First-principles data

compound	space group	case	theory	result
Sc3RuRh2Ge3	Amm2	(011)-oriented surface, ScRhGe termination above Ru	r2SCAN	WF 3.76 eV
NaSr2OsO6	P21/c	(010) surface, ending in O over O	r2SCAN	sphere-integrated magnetisation of the outermost osmium atoms 0.26 μB